Calculated properties

## near-interface Si dangling-bond defect (two Ge neighbors, one O neighbor) in HfO₂/SiO₂/strained Si₀.₇₅Ge₀.₂₅(001) (lattice-matched in plane to Si), 0.4 Å into the Si0.75Ge0.25 from interface 4, the lower (001) face of Si0.75Ge0.25 against SiO2, total charge 0, reaction: Si• + NH3 → Si-NH2 + H
r2SCAN meta-GGA results
remark: one path at one site in one model; the bonds that change differ from those named; the released atom ends up bonded, not free; a doubtful saddle; no saddle lies above both ends; not checked against measurements
energy at the top of the minimum-energy path relative to the unreacted neutral dangling bond and isolated NH₃: -0.01 eV

## clean W(100), one impact of a neutral 15 eV He atom, perpendicular impact on a slab at 0 K, lateral offsets of 1.45 and 1.70 Å from two uppermost W atoms, depth positive below the highest host atom and negative above
r²SCAN molecular dynamics results
remark: one trajectory, not a mean
E_kin of the projectile at 0.5 fs: 14.94 eV
E_kin of the projectile at 2.9 fs: 14.78 eV
E_kin of the projectile at 5.4 fs: 14.37 eV
E_kin of the projectile at 7.9 fs: 13.39 eV
E_kin of the projectile at 10.5 fs: 10.82 eV
E_kin of the projectile at 13.5 fs: 8.01 eV

## Si substituting for Ni at the coincidence interface of Si-terminated NiSi2(111) with Si-terminated 3C-SiC(111), antisite coverage of 1 per 1.13 nm², lattice matching 9:13 (surface cells), θ = 13.9°, ε(SiC) = 2.9%, 2.9%
r2SCAN meta-GGA results
remark: not checked against measurements; an idealized interface, with no sites tried inside the SiC; the conductor would break within itself first; includes a transfer of charge that parted faces wouldn't have
free-surface segregation energy from a substitutional site in bulk NiSi2 (negative if bound) (antisite atom on the SiC fracture surface): -1.44 eV

## gaseous CoCl2(AsH3), name: (arsine)dichlorocobalt
ωB97M-V without VV10//ωB97X-D3(BJ) results
remark: not checked against measurements
mean static electronic polarizability volume α′: 13.3 Å³

## O_ad on Ru(101̄1)
optB88-vdW//rev-vdW-DF2 results
remark: the same calculation in rev-vdW-DF2 missed its lab check
formation energy referenced to gas-phase H₂O and H₂: -0.75 eV

## amorphous SiO2 on amorphous InGaZnO4 (model 2), O atom (bonded to 1 Si at 1.65 Å and 2 Zn at 1.87 to 2.08 Å; 0.1 Å into the amorphous InGaZnO4 from the interface) in a stack
HSE06 hybrid DFT results
remark: one small model of the interface
ground-state IAO charge of O: -1.13 e

## substrate-free alpha-Al₂O₃ film (R3̄c corundum) with (0001) orientation and 8 layers of cations, indices referred to a 4.8 × 4.8 × 13.0 Å cell, 1 × (2 N substituting for 3 O) per 20 Å² surface cell on each side
r²SCAN+rVV10 results
remark: not checked against measurements; it may have no barrier to the lower form; only metastable
mean cation Bader charge Q_B in cation layer 1 from the higher-vacuum-level side: 2.44 e
mean cation Bader charge Q_B in cation layer 2 from the higher-vacuum-level side: 2.47 e
mean cation Bader charge Q_B in cation layer 3 from the higher-vacuum-level side: 2.51 e
mean cation Bader charge Q_B in cation layer 4 from the higher-vacuum-level side: 2.52 e
mean cation Bader charge Q_B in cation layer 5 from the higher-vacuum-level side: 2.52 e
mean cation Bader charge Q_B in cation layer 6 from the higher-vacuum-level side: 2.50 e

## gaseous InMe(NMe2)2, name: bis(dimethylamido)(methyl)indium
ωB97X-D3(BJ) results
distance from central In to ligand C: 2.133 angstrom
distance from central In to ligand N: 2.016 angstrom
smallest C–In–N bond angle: 120 °
maximum C-In-N angle: 121 °
nitrogen–indium–nitrogen angle: 118 °

## 2-atom Ti nucleus on an Ir(111) substrate, lowest-energy structure found, unreacted with the surface
r²SCAN+rVV10 results
remark: this method missed its lab check
−E_form per atom of the adsorbed cluster, relative to isolated adatoms (positive = stable): -0.23 eV
binding energy of one atom to the rest of the adsorbed cluster, relative to an isolated adatom (positive if bound): -0.46 eV
energy per metal atom referenced to the bulk phase of the metal: -1.32 eV
E_b/n relative to isolated gas-phase atoms (positive = bound): 6.20 eV

## gold dialuminide (AuAl₂) (Fm3̄m, cubic), cubic fluorite phase, [111] tensile loading, zero lateral and shear stresses
r2SCAN meta-GGA results
deformation energy ΔE at 15% strain in tension: 144.0 meV atom⁻¹
deformation energy ΔE at 17.5% strain in tension: 185.9 meV atom⁻¹
deformation energy ΔE at 20% strain in tension: 230.3 meV atom⁻¹
deformation energy ΔE at 22.5% strain in tension: 275.4 meV atom⁻¹
deformation energy ΔE at 25% strain in tension: 319.8 meV atom⁻¹
deformation energy ΔE at 27.5% strain in tension: 362.0 meV atom⁻¹

## the gas-phase reaction BH2(NMe2) → BH + HNMe2
transition-state theory on r²SCAN-D4//PBE0-D3(BJ) results
remark: not checked against measurements; the saddle lies below the separated products; the program warned about an electronic state
log10[k∞(200 °C)/s⁻¹]: -40.7
log10[k∞(300 °C)/s⁻¹]: -30.5
log10[k∞(400 °C)/s⁻¹]: -23.3

## titanium monoaluminide (TiAl) (P4/mmm, tetragonal), free-standing (111) slab, 0.46 nm thick,, 2 atomic monolayers, 4-atom cell indexing
PBEsol on rescaled r²SCAN geometries results
remark: a lower magnetic state may have been missed
density of states at the Fermi level: 1.06 states/(eV atom)

## wurtzite zinc monoxide, v_Zn–v_O center, charge +2, spin 1, about Cs symmetry, nucleus: Zn with 4 O at 1.90 to 2.00 Å, 4.69 Å from the atom with the most spin
PBEsol on HSE06 geometries results
C_Q(⁶⁷Zn): -12.1 MHz
Voronoi atomic spin population ρ: 0.012 electrons

## gas-phase reaction W(NEtMe)6 + NH3 → W(NH2)(NEtMe)5 + HNEtMe
transition-state theory on ωB97M(2)//PBE0-D3(BJ) results
remark: not checked against measurements; the barrier from the reactants' complex may be much higher
log10 of the pseudo-first-order rate coefficient (s⁻¹) at 200 °C under 100 Pa of the co-reactant: -28.4
log10 of the pseudo-first-order rate coefficient (s⁻¹) at 300 °C under 100 Pa of the co-reactant: -23.3
log10 of the pseudo-first-order rate coefficient (s⁻¹) at 400 °C under 100 Pa of the co-reactant: -19.6

## beta-trisilicon tetranitride, C_Si, charge state -2, off-center C, free-carrier scattering neglected, defect concentration 1×10²⁰ cm⁻³, directionally averaged
r²SCAN + T-matrix and Boltzmann transport results
remark: this method missed its lab check on dopants that give free carriers; the defect's scattering is probably a little low; this method makes the pure crystal's conductivity far too high
phononic thermal conductivity k_ph at 200 K: 174 W/(m K)
phononic thermal conductivity k_ph at 400 K: 85.8 W/(m K)
phononic thermal conductivity k_ph at 600 K: 58.5 W/(m K)

## hydrogenated amorphous SiC with 42 atomic percent hydrogen (simulated as Si₄₀C₄₄H₆₀), reaction Si-Si + HCl → Si-Cl + H-Si of one molecule with one Si-Si bond, at one 2.4 Å bond picked for a low transition state, with the attacked Si bonded to 3 C and 1 Si, and the leaving Si to 3 C and 1 Si at angles of 96°, 101° and 118° to the bond, with the molecule beside it, before it reacts
r²SCAN+rVV10 results
remark: the glass is a bond-switching model
net charge on the attacked Si by Bader partitioning: 2.11 e
atoms-in-molecules (AIM) net charge of the leaving silicon: 2.01 e
AIM charge on the chlorine atom from the reactant molecule: -0.38 e
Bader charge of the transferred hydrogen: 0.32 e

## titanium disilicide (TiSi₂) (Fddd, orthorhombic), interstitial Br diffusion, resting state: Br_Si + kicked-out Si, ∥ [001] (fastest direction), cell setting a ≤ b ≤ c, HBr/H₂ atmosphere at 1 bar per gas, hypothetical dilute solution without compound formation
r²SCAN+rVV10 + harmonic transition-state theory on rescaled r²SCAN geometries and vibrations results
remark: not checked against measurements; the small cell strains the saddle, raising its energy
log10 permeability in atoms/(m·s) at 100 °C: -74.3
log10 permeability in atoms/(m·s) at 400 °C: -33.7
log10 permeability in atoms/(m·s) at 800 °C: -14.8

## interstitial H in amorphous In-Ga-Zn oxide (In:Ga:Zn = 10:1:1), 177-atom sample no. 1
HSE06 (relaxed in HSE06) + transition-state theory with r²SCAN prefactors results
remark: a learned potential made the glass; the activation energy is too high, to judge by measurements
E_a(D) of the defect (q = +1, 100–400 °C): 1.71 eV
log10 of the diffusion prefactor in cm²/s (charge +1, 100 to 400 °C): -0.5

## gaseous RhF(CO)2, name: dicarbonylfluororhodium
ωB97M-V//ωB97X-D3(BJ) results
ground-state spin multiplicity (2S + 1): 1

## ion-pair production in the gas phase (e + SnOI → SnO⁺ + I⁻ + e)
ωB97M-V//ωB97X-D3(BJ) results
remark: not checked against measurements
thermodynamic threshold energy at 0 K: 7.27 eV

## gas-phase dissociative electron attachment e⁻ + ZrCpMe3 → ZrCpMe2⁻ + CH3
B2GP-PLYP-D3(BJ)//ωB97X-D3(BJ) results
remark: not checked against measurements; a ground state's spin is unsure
thermodynamic threshold energy at 0 K: 2.68 eV

## (111)Si/Si₃N₄ structure, N atom (bonded to 2 Si at 1.65 to 1.67 Å with an angle of 120°; 0.0 Å from the defect's centre; 0.8 Å into the amorphous Si3N4 from the interface) at an N dangling bond (backed by two Si) (charge -1; 0.8 Å into the amorphous Si3N4 from the interface) in a stack
r²SCAN ΔSCF on HSE06 geometries results
remark: atoms' shifts narrowly missed their lab check; one small model of the interface
N 1s binding energy shift relative to the average inside the defect-free amorphous Si₃N₄: -2.85 eV

## amorphous In-Ga-O with In:Ga = 1:2, In atom (neighbours O at 2.06, 2.06, 2.08 and 2.10 Å; nearest metal Ga at 3.09 Å; 3.54 Å from the defect) at an O vacancy (charge +2; the missing O was bonded to 4 In; nearest metals In at 2.0 Å, In at 2.2 Å, In at 2.5 Å, Ga at 3.2 Å and In at 3.5 Å)
LAK on r²SCAN geometries results
remark: such values missed their lab check, which had only other elements; a learned potential made the glass; includes a lasting rearrangement of the glass; the sign means little, as η is near 1
¹¹⁵In quadrupolar coupling constant C_Q: 187 MHz
asymmetry parameter η of the electric field gradient tensor: 0.95

## gaseous SnMe3(NEt2), name: (diethylamido)trimethyltin
r²SCAN-D4//ωB97X-D3(BJ) results
remark: not checked against measurements; the ion is at best metastable
EA (adiabatic): -0.26 eV
negative-ion vertical detachment energy: 0.99 eV